Calculated properties

Q: What does HSE06 ΔSCF on r²SCAN+rVV10 geometries give for a C atom (in a molecule with no bond to the surface; bonded to 3 C and Ir) of intact adsorbed (1,3-cyclohexadiene)(methylcyclopentadienyl)iridium on hydroxylated α-cristobalite SiO2(101) (single silanols, 4.9 OH/nm²) (adsorbed at a surface density of 0.61 × 10¹⁴ per cm²) (remark: not checked against measurements)?
A: The core-level C 1s binding-energy shift (relative to C bonded to 3 C and Ir in gaseous Ir(MeCp)(chd)) is -0.08 eV.